{"compound": "SnZnO2", "space_group": "P4mm, #99", "method": "HSE06@PBE", "computed Eg [eV]": 2.19}
{"compound": "PbHfO2S", "space_group": "P4/mmm", "system": "at 7.5 GPa", "method": "GGA-PBE", "mean atomic volume [Å³ per atom]": 16.6}
{"compound": "Pd2In3", "space_group": "P-3m1, #164", "method": "LDA (VWN)", "average DOS within approximately ±0.2 eV of the Fermi level [states/eV per atom]": 0.291}
{"compound": "Cd5HgSe3Te3", "space_group": "Cm, #8", "system": "uniaxial strain ε = +0.5% along [100]", "method": "GGA-PBEsol", "strain energy [meV atom⁻¹]": 0.060, "uniaxial stress (tension positive) [GPa]": 0.171}
{"compound": "Ba2In2O5", "space_group": "Ima2", "system": "+2% uniaxial strain along [100]", "method": "GGA-PBEsol", "CBM effective mass [mₑ]": 0.24}
{"compound": "Ca3SrNb2O9", "space_group": "P-3m1, #164", "method": "MACE-MPA-0 (machine-learned potential)", "min. optical phonon freq. at Γ (imag. as negative) [cm^-1]": -232.5}
{"compound": "LiNbS3", "space_group": "R3c, #161", "method": "GGA-PBEsol", "CBM effective mass [mₑ]": 0.41}
{"compound": "Hf2ZrTiO8", "space_group": "I-42m, #121", "method": "HSEsol", "computed direct band gap [eV]": 5.172}
{"compound": "ordered Ge0.375Si0.625", "space_group": "Cm, #8", "system": "uniaxial strain ε = -0.75% along [100]", "method": "Tersoff (force field)", "min. optical phonon freq. at Γ (imag. as negative) [cm^-1]": 135.9}
{"compound": "GaAlB2N4", "space_group": "P1", "system": "P1 order with 58% unlike pairs", "method": "PET-MAD-S 1.6 (machine-learned potential)", "Hill-averaged shear modulus GH [GPa]": 104.8, "VRH Young's modulus [GPa]": 269.4, "frequency of the highest optical mode at Γ in the computed cell [cm^-1]": 1263, "configurational energy relative to the ordered Cm structure containing 54% unlike pairs [meV atom⁻¹]": -70.40}
{"compound": "AlSc2InN4", "space_group": "I4/mmm, #139", "method": "MACE-MPA-0 (machine-learned potential)", "C44 [GPa]": 145.0}
{"compound": "BaMn2P2", "space_group": "P-3m1, #164", "method": "GGA-PBEsol", "theoretical density [g cm⁻³]": 5.554, "mean nearest-neighbour (NN) spacing [Å]": 2.421, "cell parameter a [Å]": 3.765, "lattice constant c [Å]": 7.528, "average distance from the Ba site to its 6 nearest neighbors [Å]": 3.171}
{"compound": "ordered MgS0.5Te0.5", "space_group": "P3m1, #156", "method": "GGA-PBEsol", "computed direct band gap [eV]": 1.469}
{"compound": "Cu2ZnSnS3Se", "space_group": "P1, #1", "system": "uniaxial strain ε = +3.6% along [010]", "method": "GGA-PBEsol", "strain energy [meV atom⁻¹]": 4.045, "uniaxial stress (tension positive) [GPa]": 1.882}
{"compound": "Ni4SiGe3", "space_group": "Pm", "system": "at 6 GPa", "method": "GGA-PBEsol", "average DOS within approximately ±0.2 eV of the Fermi level [states/eV per atom]": 0.277}
{"compound": "SnF4", "space_group": "I4/mmm, #139", "system": "biaxial ε∥ = -0.8%, (001) plane", "method": "r2SCAN+D3(BJ)", "strain energy [meV atom⁻¹]": 2.306, "average of the two in-plane principal stresses (tension taken as positive) [GPa]": -2.725}